DFT results

Compound & Case & Method & Remark & Shortest C_ads–Ta_surf bond distance [Å] \\
\hline
RuCpEt(CO)2 adsorbed on bare θ-TaN(0001), ending in Ta & adsorbed without dissociation, 1.12/nm² & rev-vdW-DF2 & the surface is metastable, as it has a lower form; at best metastable, as a reacted form is lower in r2SCAN+rVV10 & 2.08 \\